DFT results

P-type carriers in GaLuO₃ [P6₃cm, hexagonal] was studied in r2SCAN + SOC (remark: The holes are so heavy that they may hop rather than move in bands, which the calculation assumes), where its 600 K Seebeck coefficient when doped to 1e+18 carriers per cubic centimeter equals 808 uV/K, its 600 K Seebeck coefficient when doped to 1e+19 carriers per cubic centimeter equals 610 uV/K, its 600 K Seebeck coefficient when doped to 1e+20 carriers per cubic centimeter equals 412 uV/K and its 600 K Seebeck coefficient when doped to 1e+21 carriers per cubic centimeter equals 217 uV/K.